Calculated properties

When hexagonal Mn3Zr3Ge2Si [P-62m] is calculated with DFT-PBEsol, the single-crystal elastic constant C13 is 67.31 GPa, the single-crystal elastic constant C33 is 151.8 GPa, the single-crystal elastic constant C44 is 115.7 GPa, the largest on-site spin moment is 2.310 μ_B, the isotropic Poisson ratio (VRH) is 0.175 and the polycrystalline P-wave velocity is 5.250 km/s.

When a neutral cobalt vacancy defect in tetragonal GaCo2Cr [P4/mmm] (32-atom cell, from the pure elements) is calculated with MACE-MPA-0 (machine-learned potential), the formation energy E_f is 1.26 eV.

We ran r²SCAN+rVV10 on rhombohedral NbHf3N4 [R-3m] and found that its ΔHf is -1.79 eV atom⁻¹.

When the cubic AgMgP(110) surface [F-43m] (6.4 Å film) is calculated with hybrid DFT (HSE06), the calculated minimum direct energy gap is 0.609 eV.

We ran hybrid DFT (HSE06) on Si substituting for C in Y2CS [R-3m] (1 in 7) and found that its energy of substitution is 0.69 eV.

When a neutral indium-on-aluminum antisite in trigonal AlInAsSb [P3m1] (36-atom cell, from the pure elements) is calculated with PET-OMat-S (machine-learned potential), the formation energy E_f is 0.28 eV.

We ran r²SCAN+SOC on the (010) surface of LaYIrGa [Amm2] (4.2 Å film) and found that its DOS within ~0.2 eV of EF is 0.795 states/eV per atom.

We ran DFT (r2SCAN) on Ti substituting for Nb in NbRuCu [I4mm] (1 in 9) and found that its energy of substitution is -0.82 eV.